HSE06 hybrid DFT run on BaSrCa2P2O (I4mm, #107), +1% [001] uniaxial strain finished: cell volume per atom = 24.8 Å³/atom
rev-vdW-DF2 run on HfZrS4 (P-3m1), +1.5% biaxial strain in the (0001) plane finished: cell volume per atom = 22.9 Å³/atom
DFT (PBEsol) run on HgZnTe2 (Pmc2_1, #26) finished: cell volume per atom = 31.0 Å³/atom
rVV10 run on NaTaOCl4 (C2, #5), -1.6% (100) biaxial strain finished: cell volume per atom = 22.0 Å³/atom
DFT (PBEsol) run on SiN2 (Pa-3), +1% uniaxial strain along [110] finished: cell volume per atom = 7.4 Å³/atom
r2SCAN+SOC run on La2ZnSi (Pmc2_1, #26) finished: cell volume per atom = 26.6 Å³/atom
DFT (PBEsol) run on V2Cu3 (I4/mmm, #139) finished: cell volume per atom = 11.9 Å³/atom
DFT (PBEsol) run on TaRh2 (Cmcm, #63), -3.6% (010) biaxial strain finished: cell volume per atom = 14.3 Å³/atom